DFT results

C<sub>14</sub>H<sub>32</sub>B<sub>2</sub>CoO<sub>18</sub> [P-1] by r²SCAN+rVV10 => mean Co Bader volume 9.2 Å³, mean H Bader volume 2.9 Å³, mean B Bader volume 1.9 Å³, mean C Bader volume 10.2 Å³, mean O Bader volume 17.3 Å³
Al<sub>12</sub>BaNi<sub>6</sub> [R-3m] by r2SCAN => mean Ba Bader volume 25.7 Å³, mean Ni Bader volume 26.2 Å³, mean Al Bader volume 9.4 Å³